Simulation summary

- monoclinic K4GeO3(NH2)2 (P2_1/c, no. 14): G0W0@r2SCAN, before the exciton computed QP gap Eg (G₀W₀, no e–h interaction) 5.41 eV
- tetragonal NaNi3O6 (I4_1/amd, no. 141): r2SCAN+U+rVV10 mass density 4.81 g/cm3, E_hull (compound itself excluded from the hull) 114 meV/atom
- orthorhombic CaInN (Cmcm, no. 63): the learned potential PET-MAD, at its own relaxed structure and not DFT's mean atomic volume of the MLFF-optimized structure 19.23 Å3/atom, MLIP formation energy (MLIP-relaxed structures) -0.610 eV/atom, MLIP energy above competing phases (MLIP-relaxed structures) 131 meV/atom
- orthorhombic SrPdIn4 (Cmcm, no. 63): r²SCAN ΔEf -0.55 eV/atom
- Cu3AgPO2 (P3m1): r2SCAN+rVV10 ΔEf -0.65 eV/atom
- Fe3VS4 (P63mc): HSE computed lowest direct bandgap 1.69 eV
- cubic KTlGe2Te3 (P2_13, no. 198): r2SCAN+rVV10 mass density 5.60 g/cm3, cohesion energy 3.02 eV/atom
- Sc5Si2Bi2 (Cmce): r2SCAN+rVV10 mass density 5.85 g/cm3, E_hull (compound itself excluded from the hull) -19 meV/atom, cohesion energy 4.85 eV/atom, density of states at the Fermi level 0.59 per eV per atom
- Nd2PdGeRu2O12 (P312): r2SCAN+rVV10 average volume per atom 12.7 Å3/atom
- Ba2CuTe3 (P-4m2): r²SCAN (remark: the magnetic order is undecided) net spin moment 0.00 μB/atom
- hexagonal LiMnPd2 (P-6m2, no. 187): r²SCAN ΔEf -0.35 eV/atom
- triclinic Fe3TaSe5 (P-1, no. 2): r2SCAN+rVV10 net spin moment 0.00 μB/atom